Task: estimate the r2SCAN meta-GGA result for Mg₂CdZnO₄ [#156] (+2.4% biaxial strain parallel to (0001), zero out-of-plane strain) (remark: without LO-TO splitting).
Answer: highest-frequency Γ mode without LO–TO splitting 593 cm⁻¹

Q: What does HSE06 hybrid DFT give for Nb₃Ru₄In [#166] (-0.75% biaxial strain parallel to (0001))?
A: The computed band gap is 0.0 eV.